Calculated properties

bare Si(001)-2×1, band of the antisymmetric Si-Cl stretch of Cl bonded to Si (one mode per cell) at the reacting site after the step SiH2Cl2(g) → SiHCl2* + H* (at the two atoms of one dimer (bare Ge and bare Ge)), 2.4 nm² cell
functional: rev-vdW-DF2
remark: not checked against measurements; the product may have lower forms
infrared intensity (per cell, field normal to the surface): 0.7 km/mol

gas-phase dissociative ionization e⁻ + SiMe2(SiMe3) → SiMe(SiMe3)⁺ + CH3 + 2 e⁻
functional: B2GP-PLYP-D3(BJ)//ωB97X-D3(BJ)
remark: not checked against measurements
thermochemical threshold energy at 0 K: 9.83 eV

solid Mo(iPr-amd)(C5Me5)(NtBu), molecular crystal, space group P212121, 4 formula units per primitive cell
functional: rev-vdW-DF2
mean Mo-N bond length: 2.025 Å
mean Mo-C bond length: 2.365 Å
shortest intermolecular C-C contact: 3.24 Å
shortest intermolecular H-H contact: 2.12 Å
shortest intermolecular C-H contact: 2.74 Å

P42/nmc-phase HfO₂ whose cation sites are 6.25% Y and whose O sites are 1.56% vacant, the vacancies compensating the dopant, clamped to the polar phase's (001) plane at 0% biaxial strain, in its own lowest orientation, one quasi-random Hf30Y2O63 cell
functional: r²SCAN
remark: not checked against measurements; the tetragonal cell is distorted, and is tetragonal only on average
shortest edge of the pseudocubic cell: 5.046 Å
middle edge of the pseudocubic cell: 5.102 Å
longest edge of the pseudocubic cell: 5.261 Å

amorphous MoO3 with 4.1 OH per nm² (a model of molybdenum's native oxide), reaction C3H9OSi* + H2O → C3H10OSi + OH* at a full inhibitor layer of (dimethylamino)trimethylsilane (bound by SiMe3(NMe2) + H* → SiC3H9* + C2H7N; 2.7 per nm²), 1.46 nm² cell, gas at 10 Pa
functional: transition-state theory on optB88-vdW//r2SCAN+rVV10
remark: r2SCAN+rVV10 missed its lab check on layers' densities and losses; a higher saddle may lie on the way; one patch of a glass that a learned potential made
Arrhenius activation energy of the reaction from the adsorbed state (250 °C): 0.45 eV
log10 of the rate constant of the reaction from the adsorbed state in s⁻¹ (250 °C): 7.6
log10 of the reverse rate constant in s⁻¹ (250 °C): 10.7
log10 of the reaction probability per collision (250 °C): -5.5

monoclinic HfO₂, hydrogen at an interstitial site (Hᵢ), net spin 0 μB at charge +1 and 1 μB at charge 0, in a metastable form at charge 0
functional: HSE
remark: one charge is never the lowest (negative U); the host also self-traps holes; such values missed their lab check
emission width at 0 K (hole capture at charge 0): 0.54 eV

the reactant complex of the gas-phase reaction MoCl5 + cyclo[NHSiH2NHSiH2] → Mo(NHSiH2NHSiH2Cl)Cl4, doublet; second reactant: a molecular model of a silazane ring of two Si; surface modeled: silicon nitride
functional: PBE0-D3(BJ)//ωB97X-D3(BJ)
remark: not checked against measurements; a structure keeps a stray imaginary mode
enthalpy at 298 K relative to the separated reactants: -91.9 kJ/mol

F interstitial in an Ru(0001)/amorphous HfO₂/Ru(0001) stack, 2.7 Å inside the electrode from interface 1, 10.5×10¹³ per cm²
functional: GGA-PBEsol
remark: one site in one model
Bader charge of the F atom: -0.71 e

a bilayer of PtSSe (S-Pt-Se from the bottom) on H-MoTe2 with its upper layer shifted 7/12 of the cell's long diagonal from AbA AbC stacking, sites lettered from the bottom, anions in capitals, strained to a common lattice, AbA BcA is at 1/3
functional: r2SCAN+rVV10
remark: not checked against measurements
energy relative to AbA BcA stacking: 27.32 meV per unit cell
interlayer spacing between the facing atomic planes: 3.274 Å
electrostatic potential step (vacuum above minus below): 445.0 mV

rutile TiO₂, titanium vacancy (V_Ti), charge -3, spin 1/2, about C1 symmetry, nucleus: O with 3 Ti at 1.89 to 2.06 Å, 2.83 Å from the atom with the most spin
functional: PBEsol on HSE06 geometries
remark: this charge is never the stable one
isotropic ¹⁷O hyperfine coupling a: -2.80 MHz
axial ¹⁷O hyperfine coupling b (A∥ = a + 2b): -5.36 MHz
quadrupole coupling eQVzz/h of ¹⁷O: 1.30 MHz
net spin on the atom (in its Voronoi cell): 0.033 electrons

gas-phase reaction GaCl3(OMe2) → GaCl3 + Me2O
functional: PBE0-D3(BJ)
Ga-O distance to the leaving ligand in the reactant: 2.038 Å
total Wiberg-Mayer bond order to the leaving ligand: 0.35
relaxed force constant of the bond that breaks: 99 N/m
Bader charge on the leaving ligand in the reactant: 0.08 e
electronic dissociation energy to unrelaxed fragments: 132 kJ/mol

(101) face of α-cristobalite (SiO₂) bearing 4.9 single silanols (≡Si–OH) per square nanometre, reaction O-H* + SiHCl3 → O-SiCl3* + H2 (first ligand exchange), 1.63 nm² cell
functional: rev-vdW-DF2//r2SCAN+rVV10
remark: r2SCAN+rVV10 missed its lab check on barriers
activation barrier (from the adsorbed state): 1.45 eV
transition-state energy (relative to the separated reactants): 1.04 eV
reverse barrier (from the adsorbed products): 2.26 eV
overall barrier (largest rise from any state to a later one, desorption included): 1.45 eV